Simulation summary

orthorhombic LaAuOS in Cmme, No. 67, neutral Ar interstitial (Arᵢ), 32-atom cell, from the pure elements | r²SCAN | formation enthalpy: 4.21 eV
orthorhombic Li₆Zn₅Sn in Immm, No. 71 | rVV10 | electronic density of states near the Fermi level (within about 0.4 eV): 0.266 states/eV per atom
orthorhombic Ru₃GaAl₂(010) surface in Cmmm, No. 65, 12.6 Å film | HSE03 | vacuum work function: 4.85 eV
tetragonal ZrNi₂Cu(100) surface in I4/mmm, No. 139, 7.6 Å film | r2SCAN+rVV10 | electronic density of states near the Fermi level (within about 0.2 eV): 0.824 states/eV per atom
orthorhombic Fr₂Ni₃Te₄ in Fmmm, No. 69 | PBEsol | lowest zone-center optical phonon frequency (negative if imaginary): 33.88 cm-1
tetragonal Ti₂IrRh₉ in P4/mmm, No. 123, neutral Rh antisite on the Ir site (RhIr), 48-atom cell | r²SCAN | avg. 1NN radial relaxation around the defect (+ outward, − inward): 0.005 Å | greatest distance moved by any host atom: 0.013 Å
rhombohedral In₄Ga₃P₆As in R3m, No. 160, Si on the P site (SiP) (site 1 of 6), 1 in 18 | rVV10 (remark: doubtful: it includes the strain energy of another functional's geometry) | ΔE_sub: 1.18 eV
AgTeI in C2/m | TM (remark: doubtful) | electron band mass: 0.23 mₑ